BaZr2O5 [Pnma] was studied in derived from a search for surface states (r2SCAN) (remark: may differ on a face or cut of like energy), where its semilocal E_g(surface)/E_g(bulk) equals 95 %.